Computed values

We ran HSE06 on ordered Cd0.25Hg0.75Te0.25Se0.75 (Cm, monoclinic) (remark: doubtful: it includes the strain energy of another functional's geometry) and found that its energy of mixing from CdHg3Se4 and CdHg3Te4 in the I-42m structure is 6.622 meV/atom.